First-principles data

InBiGaAlSb4 in I-4
functional: PBEsol
atomic volume: 34 Å³/atom

TaNb3N4O4 in P1
functional: PBEsol
average distance between Nb and its 7 nearest neighbours: 2.087 Å

zinc telluride, (110) surface plane, 4.4 Å thick layer
functional: HSE06@PBE
calculated Eg^dir: 3.183 eV
measured: bulk ZnTe (F-43m): band gap = 2.26 eV (298 K)

cubic hafnium oxide
functional: PBEsol
calculated VBM–CBM gap: 3.7 eV
measured: HfO2 (monoclinic, P21/c): band gap = 5.8 eV

magnesium zinc selenide MgZnSe2 in R3m, (11-20) surface plane, 8.3 Å thick layer
functional: PET-OMAD-S+D3(BJ) (machine-learned potential)
γ_surf: 0.6 J/m2

rutile germanium dioxide, (001) surface plane, 8.7 Å thick layer
functional: LDA
ionisation energy: 7.3 eV

lanthanum scandium bismuth oxide LaSc2BiO6 in R3, Zr_{Sc} (site 2 of 2), 25% Zr doping
functional: PBEsol
a: 5.780 Å
c: 13.87 Å
⟨d⟩ from the doped site to its 6 NNs: 2.098 Å
volume change per atom: 0.083 %

BiSb3Se4Te2 in Pm
functional: r2SCAN
remark: doubtful: it includes the strain energy of another functional's geometry
formation enthalpy: -0.2 eV/atom